Simulation summary

Q: What does PBEsol give for Ti2In in Cmcm?
A: The ΔH_f is -0.18 eV per atom.

Q: What does HSE06 give for Ge substituting for Ga (site 2 of 3) in InGa3Sb4 in Pm (1 in 12)?
A: The computed E_LUMO − E_HOMO is 0.000 eV.

Q: What does HSE06 give for tin substituting for gallium (Sn_Ga) in Sc3GaO in P63/mmc (sublattice concentration 1/6)?
A: The ΔE_sub is -0.31 eV.

Task: estimate the SevenNet-0 (machine-learned potential) result for fluorine substituting for sulfur (F_S) in tolovkite (IrSbS) in P213 (sublattice concentration 1/8).
Answer: ΔE_sub -0.33 eV